Computed values

Within r2SCAN+rVV10 + harmonic transition-state theory on rescaled r2SCAN geometries and vibrations, Br_i migration in NiSi (nickel silicide) (space group Pnma, No. 62) (Br on the Si site with that Si atom displaced, slowest direction, along [001]) (remark: not checked against measurements; the small cell strains the interstitial, raising its energy; the small cell strains the saddle, raising its energy; one saddle of the network is mostly a move of host atoms, with an assumed prefactor; most of the impurity would be trapped at vacancies, so a measured diffusivity would be lower; reaching this path from the most stable site may cost more) is found to have a log10 diffusivity (m²/s, T = 100 °C) of -37.6, a log10 diffusivity (m²/s, T = 400 °C) of -23.9, a log10 diffusivity (m²/s, T = 800 °C) of -17.7, a diffusion activation energy Q (from the slope of the Arrhenius plot at 400 °C) of 2.25 eV and a log₁₀ of the diffusivity prefactor in m²/s at 400 °C of -7.1.
Within PBEsol + harmonic transition-state theory on rescaled r2SCAN geometries and vibrations, B migration by the interstitial mechanism in MoSi2 (space group I4/mmm) (in the slowest direction, within the (001) plane) (remark: not checked against measurements; most of the impurity would be trapped at vacancies, so a measured diffusivity would be lower) is found to have a log10 diffusivity (m²/s, T = 100 °C) of -41.9, a log10 diffusivity (m²/s, T = 400 °C) of -25.9, a log10 diffusivity (m²/s, T = 800 °C) of -18.4, a diffusion activation energy Q (from the slope of the Arrhenius plot at 400 °C) of 2.66 eV and a log₁₀ of the diffusivity prefactor in m²/s at 400 °C of -5.9.
Br_i migration in Ni2Si (nickel silicide) (space group Pnma, No. 62) (Br on the Si site with that Si atom displaced, slowest direction, along [010]) was studied in r2SCAN + harmonic transition-state theory (remark: not checked against measurements; the whole cell distorts with the interstitial, so it may depend much on the cell's size; the small cell strains the interstitial, raising its energy; the small cell strains the saddle, raising its energy; the whole cell distorts at a saddle, so it may depend much on the cell's size; one saddle of the network is mostly a move of host atoms, with an assumed prefactor; an unconverged hop may be higher; a lower path may have been missed; most of the impurity would be trapped at vacancies, so a measured diffusivity would be lower), where its log10 diffusivity (m²/s, T = 100 °C) equals -19.7, its log10 diffusivity (m²/s, T = 400 °C) equals -14.2, its log10 diffusivity (m²/s, T = 800 °C) equals -11.7, its diffusion activation energy Q (from the slope of the Arrhenius plot at 400 °C) equals 0.88 eV and its log₁₀ of the diffusivity prefactor in m²/s at 400 °C equals -7.6.
Within RPBE + harmonic transition-state theory on rescaled r2SCAN geometries and vibrations, Cl_i migration in Ag (space group Fm-3m, No. 225) (remark: not checked against measurements; most of the impurity would be trapped at vacancies, so a measured diffusivity would be lower) is found to have a log10 diffusivity (m²/s, T = 100 °C) of -9.0, a log10 diffusivity (m²/s, T = 400 °C) of -7.8, a log10 diffusivity (m²/s, T = 800 °C) of -7.3, a diffusion activation energy Q (from the slope of the Arrhenius plot at 400 °C) of 0.19 eV and a log₁₀ of the diffusivity prefactor in m²/s at 400 °C of -6.4.
P_i migration in TaN (tantalum nitride) (space group P-62m, No. 189) (parallel to [001], the direction of highest diffusivity, at equilibrium P replaces one N and pushes it off its site) was studied in r2SCAN + harmonic transition-state theory (remark: not checked against measurements; the small cell strains the interstitial, raising its energy; the small cell strains the saddle, raising its energy; one saddle of the network is mostly a move of host atoms, with an assumed prefactor; a lower path may have been missed; most of the impurity would be trapped at vacancies, so a measured diffusivity would be lower), where its log10 diffusivity (m²/s, T = 100 °C) equals -71.5, its log10 diffusivity (m²/s, T = 400 °C) equals -42.9, its log10 diffusivity (m²/s, T = 800 °C) equals -29.7, its diffusion activation energy Q (from the slope of the Arrhenius plot at 400 °C) equals 4.74 eV and its log₁₀ of the diffusivity prefactor in m²/s at 400 °C equals -7.4.
an additional F atom in a-Ta2N (mean of per-cell values, not corrected for tunneling) was studied in RPBE + harmonic transition-state theory on rescaled r2SCAN geometries and vibrations (remark: not checked against measurements; a cell of the glass isn't fully settled; the settled glass's own saddles weren't calculated, which makes the barrier unsure; a most stable site has a host atom moved to another place, and a lower one may have been missed; a site's energy may be too low, if the glass itself settled; for H in metallic glasses such barriers are mostly above the measured ones; a learned potential made the glass; may be off by several orders of magnitude), where its log₁₀[D(25 °C)/(m²/s)] equals -54.4, its log₁₀[D(100 °C)/(m²/s)] equals -44.9 and its log₁₀[D(400 °C)/(m²/s)] equals -27.9.
Within RPBE + harmonic transition-state theory on rescaled r2SCAN geometries and vibrations, F_i migration in V2N (vanadium nitride) (space group P-31m, No. 162) (direction of maximum diffusivity, which lies in the (001) plane) (remark: not checked against measurements; reaching this path from the most stable site may cost more) is found to have a log10 diffusivity (m²/s, T = 100 °C) of -13.3, a log10 diffusivity (m²/s, T = 400 °C) of -10.3, a log10 diffusivity (m²/s, T = 800 °C) of -9.0, a diffusion activation energy Q (from the slope of the Arrhenius plot at 400 °C) of 0.49 eV and a log₁₀ of the diffusivity prefactor in m²/s at 400 °C of -6.6.
Within RPBE + harmonic transition-state theory on rescaled r2SCAN geometries and vibrations, N_i migration in Ti2AlC (titanium aluminum carbide) (space group P63/mmc, No. 194) ([001] direction, where diffusivity is lowest) (remark: not checked against measurements; most of the impurity would be trapped at vacancies, so a measured diffusivity would be lower; reaching this path from the most stable site may cost more) is found to have a log10 diffusivity (m²/s, T = 100 °C) of -49.7, a log10 diffusivity (m²/s, T = 400 °C) of -29.8, a log10 diffusivity (m²/s, T = 800 °C) of -20.5, a diffusion activation energy Q (from the slope of the Arrhenius plot at 400 °C) of 3.32 eV and a log₁₀ of the diffusivity prefactor in m²/s at 400 °C of -5.0.
O_i migration in Ta4N5 (tantalum nitride) (space group I4/m, No. 87) (in the (001) plane, where transport is slowest) was studied in RPBE + harmonic transition-state theory on rescaled r2SCAN geometries and vibrations (remark: not checked against measurements; most of the impurity would be trapped at vacancies, so a measured diffusivity would be lower), where its log10 diffusivity (m²/s, T = 100 °C) equals -36.8, its log10 diffusivity (m²/s, T = 400 °C) equals -23.2, its log10 diffusivity (m²/s, T = 800 °C) equals -16.9, its diffusion activation energy Q (from the slope of the Arrhenius plot at 400 °C) equals 2.26 eV and its log₁₀ of the diffusivity prefactor in m²/s at 400 °C equals -6.2.
Within r2SCAN+rVV10 + harmonic transition-state theory on rescaled r2SCAN geometries and vibrations, C_i migration in intermetallic CoTi (space group Pm-3m, No. 221) (remark: not checked against measurements; run without spin, though r2SCAN and PBEsol would make the crystal ferromagnetic; the whole cell distorts at a saddle, so it may depend much on the cell's size; reaching this path from the most stable site may cost more) is found to have a log10 diffusivity (m²/s, T = 100 °C) of -22.2, a log10 diffusivity (m²/s, T = 400 °C) of -14.7, a log10 diffusivity (m²/s, T = 800 °C) of -11.2, a diffusion activation energy Q (from the slope of the Arrhenius plot at 400 °C) of 1.25 eV and a log₁₀ of the diffusivity prefactor in m²/s at 400 °C of -5.3.
B_i migration in intermetallic NbAl3 (space group I4/mmm, No. 139) (along the fastest diffusion direction, nearly isotropic) was studied in r2SCAN+rVV10 + harmonic transition-state theory on rescaled r2SCAN geometries and vibrations (remark: not checked against measurements), where its log10 diffusivity (m²/s, T = 100 °C) equals -36.9, its log10 diffusivity (m²/s, T = 400 °C) equals -23.0, its log10 diffusivity (m²/s, T = 800 °C) equals -16.3, its diffusion activation energy Q (from the slope of the Arrhenius plot at 400 °C) equals 2.32 eV and its log₁₀ of the diffusivity prefactor in m²/s at 400 °C equals -5.6.
Br migration by the interstitial mechanism in Ti5Si3 (space group P63/mcm) (in the fastest direction, along [001]) was studied in PBEsol + harmonic transition-state theory on rescaled r2SCAN geometries and vibrations (remark: not checked against measurements; one saddle of the network is mostly a move of host atoms, with an assumed prefactor), where its log10 diffusivity (m²/s, T = 100 °C) equals -43.7, its log10 diffusivity (m²/s, T = 400 °C) equals -27.1, its log10 diffusivity (m²/s, T = 800 °C) equals -19.5, its diffusion activation energy Q (from the slope of the Arrhenius plot at 400 °C) equals 2.75 eV and its log₁₀ of the diffusivity prefactor in m²/s at 400 °C equals -6.6.
Within r2SCAN+rVV10 + harmonic transition-state theory on rescaled r2SCAN geometries and vibrations, P_i migration in intermetallic AuAl2 (space group Fm-3m, No. 225) (resting state: P_Au + kicked-out Au) (remark: not checked against measurements; the lowest interstitial has a host atom off its site, which may take a high barrier to reach; in the undisturbed crystal it would dissolve less, bind to vacancies more strongly and perhaps move faster; most of the impurity would be trapped at vacancies, so a measured diffusivity would be lower; reaching this path from the most stable site may cost more) is found to have a log10 diffusivity (m²/s, T = 100 °C) of -22.4, a log10 diffusivity (m²/s, T = 400 °C) of -15.4, a log10 diffusivity (m²/s, T = 800 °C) of -12.1, a diffusion activation energy Q (from the slope of the Arrhenius plot at 400 °C) of 1.18 eV and a log₁₀ of the diffusivity prefactor in m²/s at 400 °C of -6.5.
Within r2SCAN+rVV10 + harmonic transition-state theory on rescaled r2SCAN geometries and vibrations, I_i migration in intermetallic TiAl3 (space group I4/mmm, No. 139) (resting configuration: I substituting for Al, displaced Al atom pushed off its site, minimum-diffusivity direction, near-isotropic) (remark: not checked against measurements; the lowest interstitial has a host atom off its site, which may take a high barrier to reach; a lower, broken-up form of the interstitial isn't counted; the small cell strains the saddle, raising its energy; one saddle of the network is mostly a move of host atoms, with an assumed prefactor; a lower path may have been missed; most of the impurity would be trapped at vacancies, so a measured diffusivity would be lower; reaching this path from the most stable site may cost more) is found to have a log10 diffusivity (m²/s, T = 100 °C) of -39.1, a log10 diffusivity (m²/s, T = 400 °C) of -24.7, a log10 diffusivity (m²/s, T = 800 °C) of -18.0, a diffusion activation energy Q (from the slope of the Arrhenius plot at 400 °C) of 2.39 eV and a log₁₀ of the diffusivity prefactor in m²/s at 400 °C of -6.7.
Within RPBE + harmonic transition-state theory on rescaled r2SCAN geometries and vibrations, an additional H atom in a-W36Si14N50 (mean of per-cell values, not corrected for tunneling) (remark: not checked against measurements; a site's energy may be too low, if the glass itself settled; for H in metallic glasses such barriers are mostly above the measured ones; a learned potential made the glass; may be off by several orders of magnitude) is found to have a log₁₀[D(25 °C)/(m²/s)] of -32.9, a log₁₀[D(100 °C)/(m²/s)] of -27.6 and a log₁₀[D(400 °C)/(m²/s)] of -18.0.
N_i migration in WSi2 (tungsten silicide) (space group I4/mmm, No. 139) (direction of maximum diffusivity, which lies in the (001) plane) was studied in r2SCAN+rVV10 + harmonic transition-state theory on rescaled r2SCAN geometries and vibrations (remark: not checked against measurements), where its log10 diffusivity (m²/s, T = 100 °C) equals -18.9, its log10 diffusivity (m²/s, T = 400 °C) equals -13.4, its log10 diffusivity (m²/s, T = 800 °C) equals -10.9, its diffusion activation energy Q (from the slope of the Arrhenius plot at 400 °C) equals 0.91 eV and its log₁₀ of the diffusivity prefactor in m²/s at 400 °C equals -6.5.
Within r2SCAN+rVV10 + harmonic transition-state theory on rescaled r2SCAN geometries and vibrations, N_i migration in W2C (tungsten carbide) (space group P-31m, No. 162) (N on the C site with that C atom displaced, slowest direction, along [001]) (remark: not checked against measurements; the lowest interstitial has a host atom off its site, which may take a high barrier to reach; in the undisturbed crystal it would dissolve less, bind to vacancies more strongly and perhaps move faster; one saddle of the network is mostly a move of host atoms, with an assumed prefactor; most of the impurity would be trapped at vacancies, so a measured diffusivity would be lower; reaching this path from the most stable site may cost more) is found to have a log10 diffusivity (m²/s, T = 100 °C) of -34.6, a log10 diffusivity (m²/s, T = 400 °C) of -22.4, a log10 diffusivity (m²/s, T = 800 °C) of -16.7, a diffusion activation energy Q (from the slope of the Arrhenius plot at 400 °C) of 2.03 eV and a log₁₀ of the diffusivity prefactor in m²/s at 400 °C of -7.2.
F_i migration in Nb (space group Im-3m, No. 229) was studied in PBEsol + harmonic transition-state theory on rescaled r2SCAN geometries and vibrations (remark: not checked against measurements), where its log10 diffusivity (m²/s, T = 100 °C) equals -14.3, its log10 diffusivity (m²/s, T = 400 °C) equals -11.2, its log10 diffusivity (m²/s, T = 800 °C) equals -9.7, its diffusion activation energy Q (from the slope of the Arrhenius plot at 400 °C) equals 0.53 eV and its log₁₀ of the diffusivity prefactor in m²/s at 400 °C equals -7.2.
O_i migration in Re (space group P63/mmc, No. 194) (along the [001] axis of maximum diffusivity) was studied in r2SCAN+rVV10 + harmonic transition-state theory on rescaled r2SCAN geometries and vibrations (remark: the same calculation in r2SCAN missed its lab check on diffusivities; reaching this path from the most stable site may cost more), where its log10 diffusivity (m²/s, T = 100 °C) equals -22.9, its log10 diffusivity (m²/s, T = 400 °C) equals -15.5, its log10 diffusivity (m²/s, T = 800 °C) equals -12.1, its diffusion activation energy Q (from the slope of the Arrhenius plot at 400 °C) equals 1.22 eV and its log₁₀ of the diffusivity prefactor in m²/s at 400 °C equals -6.4.
S_i migration in TaSi2 (tantalum silicide) (space group P6222, No. 180) (parallel to [001], the direction of highest diffusivity, at equilibrium S replaces one Si and pushes it off its site) was studied in RPBE + harmonic transition-state theory on rescaled r2SCAN geometries and vibrations (remark: not checked against measurements; one saddle of the network is mostly a move of host atoms, with an assumed prefactor; most of the impurity would be trapped at vacancies, so a measured diffusivity would be lower; reaching this path from the most stable site may cost more), where its log10 diffusivity (m²/s, T = 100 °C) equals -15.0, its log10 diffusivity (m²/s, T = 400 °C) equals -11.6, its log10 diffusivity (m²/s, T = 800 °C) equals -10.0, its diffusion activation energy Q (from the slope of the Arrhenius plot at 400 °C) equals 0.57 eV and its log₁₀ of the diffusivity prefactor in m²/s at 400 °C equals -7.3.
an additional C atom in a-TaN (mean of per-cell values, not corrected for tunneling) was studied in r2SCAN + harmonic transition-state theory (remark: not checked against measurements; a most stable site has a host atom moved to another place, and a lower one may have been missed; an unconverged hop may be higher; leaves out a cell with no converged saddle; for H in metallic glasses such barriers are mostly above the measured ones; a learned potential made the glass; may be off by several orders of magnitude), where its log₁₀[D(25 °C)/(m²/s)] equals -78.6, its log₁₀[D(100 °C)/(m²/s)] equals -64.1 and its log₁₀[D(400 °C)/(m²/s)] equals -38.4.
B_i migration in Fe (space group Im-3m, No. 229) (ferromagnetic phase) was studied in r2SCAN + harmonic transition-state theory on rescaled RPBE geometries and vibrations (remark: the same calculation in RPBE missed its lab check on diffusivities; this functional tends to overestimate metals' moments; most of the impurity would be trapped at vacancies, so a measured diffusivity would be lower), where its log10 diffusivity (m²/s, T = 100 °C) equals -16.4, its log10 diffusivity (m²/s, T = 400 °C) equals -12.1, its log10 diffusivity (m²/s, T = 800 °C) equals -10.1, its diffusion activation energy Q (from the slope of the Arrhenius plot at 400 °C) equals 0.72 eV and its log₁₀ of the diffusivity prefactor in m²/s at 400 °C equals -6.7.
an additional Br atom in a-WSi2 (mean of per-cell values, not corrected for tunneling) was studied in r2SCAN + harmonic transition-state theory (remark: not checked against measurements; a site's energy may be too low, if the glass itself settled; a most stable site has a host atom moved to another place, and a lower one may have been missed; mostly host atoms move at a saddle, so the prefactor is poor; leaves out a cell with no converged saddle; for H in metallic glasses such barriers are mostly above the measured ones; a learned potential made the glass; may be off by several orders of magnitude), where its log₁₀[D(25 °C)/(m²/s)] equals -70.6, its log₁₀[D(100 °C)/(m²/s)] equals -57.8 and its log₁₀[D(400 °C)/(m²/s)] equals -35.1.
O migration by the interstitial mechanism in ZrC (space group Fm-3m) (at rest O takes a site of C and pushes that atom out) was studied in r2SCAN+rVV10 + harmonic transition-state theory on rescaled r2SCAN geometries and vibrations (remark: not checked against measurements; most of the impurity would be trapped at vacancies, so a measured diffusivity would be lower; reaching this path from the most stable site may cost more), where its log10 diffusivity (m²/s, T = 100 °C) equals -38.6, its log10 diffusivity (m²/s, T = 400 °C) equals -24.8, its log10 diffusivity (m²/s, T = 800 °C) equals -18.4, its diffusion activation energy Q (from the slope of the Arrhenius plot at 400 °C) equals 2.29 eV and its log₁₀ of the diffusivity prefactor in m²/s at 400 °C equals -7.7.